{"formula": "AuAgAl", "sg": "R3m, rhombohedral", "xc": "WC", "density of states within about 0.2 eV of the Fermi energy [states/eV per atom]": 0.251, "mean carrier speed at the Fermi energy [10⁵ m/s]": 10.48}
{"formula": "Li4TeO5", "sg": "P-1", "xc": "revPBE+D3(BJ)", "remark": "doubtful: it includes the strain energy of another functional's geometry", "formation energy [eV atom⁻¹]": -1.86}
{"formula": "YScAl2O6", "sg": "P21/c, monoclinic", "case": "at 7.5 GPa", "xc": "r2SCAN", "electron effective mass m* [m0]": 0.55}
{"formula": "NaCdVF6", "sg": "P-31c, trigonal", "xc": "PBE+U", "magnetic moment per atom [μB/atom]": 0.22}
{"formula": "Li2TaNbO6", "sg": "R-3, rhombohedral", "case": "ε_biax = -0.8% in the (0001) plane", "xc": "PBEsol", "ε⊥ (normal to the (0001) plane) [%]": 0.589}
{"formula": "ordered In0.5Ga0.5N", "sg": "P-4m2, tetragonal", "case": "ε_[001] = +4.5%, uniaxial", "xc": "PBEsol", "remark": "without LO-TO splitting", "highest Γ-point phonon frequency [cm^-1]": 612}
{"formula": "In3Au2AlSb6", "sg": "C222, orthorhombic", "xc": "r2SCAN", "volumetric mass density [g/cc]": 6.458, "average nearest-neighbor distance ⟨dNN⟩ [Å]": 2.714, "unit-cell edge length a [Å]": 6.566, "lattice parameter b [Å]": 19.18, "c lattice constant [Å]": 6.109, "mean distance d_avg of the 4 nearest atoms from the Au site [Å]": 2.673}
{"formula": "Ti2N2O", "sg": "Cmc21, orthorhombic", "case": "ε_biax = -0.75% in the (010) plane", "xc": "AM05", "electron effective mass m* [m0]": 0.88}
{"formula": "Cd3MnTe4", "sg": "Pmm2, orthorhombic", "case": "ε_biax = +4.5% in the (001) plane", "xc": "PBE", "magnetic moment per atom [μB/atom]": 0.00}
{"formula": "Al3As2Sb", "sg": "I-4m2", "xc": "r2SCAN", "remark": "doubtful: it includes the strain energy of another functional's geometry", "formation energy [eV atom⁻¹]": -0.47}
{"formula": "ordered W0.75Mo0.25Si2", "sg": "C2/m, monoclinic", "case": "ε_biax = -1.5% in the (010) plane", "xc": "PBE", "density of states within about 0.4 eV of the Fermi energy [states/eV per atom]": 0.109}
{"formula": "Pt5TlSi", "sg": "P4/mmm, tetragonal", "case": "+2.25% equibiaxial strain in (001), other strain components zero", "xc": "PBE", "density of states within about 0.2 eV of the Fermi energy [states/eV per atom]": 0.519}